DFT results

CaAgBi in P6̄m2, No. 187 by HSE => calculated band gap 0.00 eV
Nb₄GaO₈ in F4̄3m, No. 216 by PBEsol+DMFT => calculated band gap 0.00 eV
TiAg₆Al₅ in Cmmm, No. 65, biaxially strained by +1.5% in the (001) plane by SOGGA => calculated band gap 0.00 eV
GaVO₄ in Cmcm, No. 63, under uniaxial strain of +0.75% in the [100] direction by r²SCAN => calculated band gap 3.46 eV
MgHg₂Be₂S₅ in I4̄m2, No. 119 by HSE => calculated band gap 2.34 eV
TiCo₄Ir₃ in I4/mmm, No. 139, at 9 gigapascals by PBEsol+DMFT => calculated band gap 0.00 eV
C₄H₁₀O in P1, No. 1, at 3 gigapascals by DD-PBE0 => calculated band gap 10.06 eV
LuNbSe₄ in C2/c, No. 15, +1% biaxial strain parallel to (001), zero out-of-plane strain by r²SCAN (remark: doubtful: the gap is so narrow that the bands may be crossed or inverted) => calculated band gap 0.09 eV
VHfS₄ in I4̄, No. 82 by HSE => calculated band gap 1.60 eV
HgGa₄As₄S in R3m, No. 160, biaxially strained by -2.4% in the (101̄0) plane by HSE => calculated band gap 1.28 eV
Rb2AgLaCl6 in Fm-3m, +0.75% biaxial strain in the (110) plane by HSE06@PBE => calculated band gap 4.84 eV
MgGeAs₂ in P4̄m2, No. 115 by HSE (remark: doubtful) => calculated band gap 0.31 eV